According to PBE+D3(BJ), boron phosphide [No. 166] has an average electron effective mass of 0.35 m0. Measurements on BP (zincblende, F-43m) find an electron mass of 0.67 m_e (300 K). According to revPBE+D3, a sheet of GaN has an average electron effective mass of 0.24 m0. According to DFT (r2SCAN), SnCO4 [C2/m] has an average electron effective mass of 0.51 m0. At the DFT-PBE level, InScF6 [P-3m1] shows an average electron effective mass of 0.61 m0. According to DFT-PBEsol, zinc metasilicate [No. 62] has an average electron effective mass of 0.32 m0. At the BLYP level, cubic perovskite PbSnO3 [Pm-3m] (at 3 GPa) shows an average electron effective mass of 0.22 m0. At the vdW-DF level, CdHgBr$_{4}$ [No. 115] shows an average electron effective mass of 0.36 m0. At the DFT-PBE level, Cu$_{2}$InAlO$_{4}$ [No. 12] shows an average electron effective mass of 0.50 m0.